amorphous TiSi2O6, one Ne atom by transition-state theory on r2SCAN+rVV10 (remark: not checked against measurements; a learned potential made the glass; uncertain by an order of magnitude or more; a real film may be far more permeable) -> decadic logarithm of the gas permeability coefficient in mol/(m s Pa), low-concentration limit, 25 °C, median of 5 model cells -20.2, decadic logarithm of the gas permeability coefficient in mol/(m s Pa), low-concentration limit, 200 °C, median of 5 model cells -17.8, decadic logarithm of the gas permeability coefficient in mol/(m s Pa), low-concentration limit, 400 °C, median of 5 model cells -16.5, decadic logarithm of the gas permeability coefficient in mol/(m s Pa), low-concentration limit, 900 °C, median of 5 model cells -15.3
amorphous SiO2 of ordinary density, built by bond switching, one HF molecule by transition-state theory on PBE0-D3(BJ) on r2SCAN+rVV10 geometries (remark: not checked against measurements; the glass is a bond-switching model; uncertain by an order of magnitude or more; a real film may be far more permeable) -> decadic logarithm of the gas permeability coefficient in mol/(m s Pa), low-concentration limit, 200 °C, median of 5 model cells -16.4, decadic logarithm of the gas permeability coefficient in mol/(m s Pa), low-concentration limit, 400 °C, median of 5 model cells -16.0, decadic logarithm of the gas permeability coefficient in mol/(m s Pa), low-concentration limit, 900 °C, median of 5 model cells -15.4
amorphous-phase Ga$_{2}$O$_{3}$, one Ne atom, at one cell's bottleneck, in a ring of 4 Ga and 4 O atoms, centred 2.03 Å from the nearest atom of the undisturbed glass, closest contact Ne to O 2.20 Å by transition-state theory on r2SCAN+rVV10 (remark: not checked against measurements; a learned potential made the glass; uncertain by an order of magnitude or more; a real film may be far more permeable) -> log10 P at 25 °C for that cell (dilute-gas permeability P in mol/(m·s·Pa)) -51.9, log10 P at 200 °C for that cell (dilute-gas permeability P in mol/(m·s·Pa)) -38.0, log10 P at 400 °C for that cell (dilute-gas permeability P in mol/(m·s·Pa)) -30.9
hydrogenated amorphous SiCN with 21 atomic percent hydrogen (simulated as Si$_{46}$N$_{32}$C$_{26}$H$_{28}$), one HCl molecule, at one cell's bottleneck, in a ring of 10 Si, 6 C and 4 N atoms, centred 1.77 Å from the nearest atom of the undisturbed glass, closest contact H to H 1.42 Å by transition-state theory on r2SCAN+rVV10 (remark: not checked against measurements; the glass is a bond-switching model; for the intact gas, which may also react with the glass; uncertain by an order of magnitude or more; a real film may be far more permeable) -> log10 P at 200 °C for that cell (dilute-gas permeability P in mol/(m·s·Pa)) -24.6, log10 P at 400 °C for that cell (dilute-gas permeability P in mol/(m·s·Pa)) -21.7